Computed values

formula & space group & case & theory & remark & result \\
\hline
CuRu$_3$Ta$_2$Ti$_2$ & R3m & Ni atom occupying a Cu lattice site, site fraction 1/4 & BEEF-vdW & - & electronic density of states near the Fermi level (within about 0.4 eV) 0.752 states/eV per atom \\
Ga$_2$Mn$_2$Si & - & (0001) thin film, thickness t ≈ 10 Å (ordered-cell indices), Pb substitution at the outermost Ga sites & SOGGA & - & electronic density of states near the Fermi level (within about 0.2 eV) 0.548 states/eV per atom; spin polarization near E$_F$ 0.37 %; highest spin magnetic moment among all atomic sites 2.017 μ_B \\
ZrGe$_2$O$_6$ & - & (10$\bar{1}$1) thin film, thickness t ≈ 12 Å (ordered-cell indices), Se substitution at the outermost O sites & PBEsol & - & electron affinity χ 3.85 eV \\
WSeTe & Pmmn & sheet, 2 layers & HISS & - & electron affinity χ 3.66 eV \\
ReW$_3$MoS$_9$Te & Cm & - & r²SCAN+D3(BJ) & - & electronic density of states near the Fermi level (within about 0.4 eV) 0.290 states/eV per atom; spin polarization near E$_F$ 13.51 %; highest spin magnetic moment among all atomic sites 0.587 μ_B; formation energy referenced to the Cm phases of Mo$_4$ReS$_9$Te and W$_4$ReS$_9$Te 2.104 meV per atom \\
Ru$_6$Nb$_3$TaCa$_2$ & I4mm & - & PBEsol & - & incompressibility 152 GPa \\
Co$_3$Fe$_5$B$_4$ & Cm & - & HSE06 & - & electronic density of states near the Fermi level (within about 0.4 eV) 0.282 states/eV per atom; spin polarization near E$_F$ -19.32 %; highest spin magnetic moment among all atomic sites 3.057 μ_B \\
RuWO$_4$ & Cmmm & - & rev-vdW-DF2 & doubtful: it includes the strain energy of another functional's geometry & E$_{form}$ -1.68 eV atom⁻¹ \\
C15 LaPt2 & Fd-3m & - & WC & - & electronic density of states near the Fermi level (within about 0.4 eV) 0.508 states/eV per atom \\
Co$_7$Ir & Fm$\bar{3}$m & neutral missing Co atom (next to 12 Co), supercell of 32 atoms & HSE06 & - & electronic density of states near the Fermi level (within about 0.4 eV) 0.243 states/eV per atom; spin polarization near E$_F$ -29.96 %; highest spin magnetic moment among all atomic sites 2.169 μ_B \\
AlRu$_4$Ta$_3$ & P4/mmm & (110) surface, slab thickness = 6.5 Å & r²SCAN+SOC & - & vacuum work function 4.72 eV \\
NbTiHf$_3$N$_5$ & R3m & neutral missing Hf atom (site 1 of 3), pure-element reservoirs, 40-atom supercell & r²SCAN+D3(BJ) & doubtful & E$_f$ 2.01 eV \\
SnCu$_2$Au & Amm2 & Li atom occupying a Cu lattice site (site 2 of 3), 25% Li doping & r²SCAN & - & electronic density of states near the Fermi level (within about 0.4 eV) 0.257 states/eV per atom \\
Al$_2$Co$_3$Mo & P4/mmm & (101) surface, slab thickness = 7.9 Å & LDA & doubtful: it includes the strain energy of another functional's geometry & surface energy 3.17 J/m2 \\
chalcopyrite CuBS$_2$ & - & Ni atom occupying a B lattice site, site fraction 1/10 & PET-OMat-S (machine-learned potential) & - & substitutional energy 0.52 eV \\
Al$_4$Cu & R$\bar{3}$m & - & r²SCAN+D3(BJ) & - & electronic density of states near the Fermi level (within about 0.2 eV) 0.343 states/eV per atom \\
SnV$_2$Ti & P4$_2$/mmc & - & PET-MAD-S 1.6 (machine-learned potential) & doubtful: the cell is unstable against strain in DFT & G$_{VRH}$ 38.27 GPa; E$_{VRH}$ 105.1 GPa; elastic stiffness c11 228.9 GPa; elastic stiffness c12 89.91 GPa; elastic stiffness c13 111.3 GPa; elastic stiffness c33 171.8 GPa \\
μ-Fe$_6$Ta$_7$ & - & (10$\bar{1}$1) surface, slab thickness = 12.5 Å & r²SCAN & - & net spin moment 0.97 μ_B/atom \\
In$_4$Ag$_2$RhBa & R$\bar{3}$m & (11$\bar{2}$0) surface, slab thickness = 11.5 Å & BEEF-vdW & - & vacuum work function 3.85 eV \\
Cs2MoOF5 & I4mm & - & HSE06 & - & cell parameter a 6.574 Å; unit-cell parameter c 9.217 Å; D$_{calc}$ 3.942 g/cm3; mean distance to the closest neighbouring atom 2.183 Å; average nearest-neighbor distance around Cs (CN = 12) 3.303 Å \\
Cu$_2$AgCo$_2$ & P3m1 & - & HSE06 & doubtful: it includes the strain energy of another functional's geometry & E$_{form}$ 0.15 eV atom⁻¹ \\
Zn$_4$Mg$_8$Sr & I4/mmm & - & vdW-DF-cx & - & electronic density of states near the Fermi level (within about 0.4 eV) 0.394 states/eV per atom \\
CaAg4P2 & Cmmm & neutral Ca interstitial, 35-atom cell, from the pure elements & BEEF-vdW & doubtful: it includes the strain energy of another functional's geometry & E$_f$ 3.86 eV \\
GaAuPt$_6$ & P4/mmm & neutral missing Pt atom (next to 4 Au and 8 Pt), pure-element reservoirs, 32-atom supercell & HSE06 & doubtful: it includes the strain energy of another functional's geometry & E$_f$ 1.27 eV \\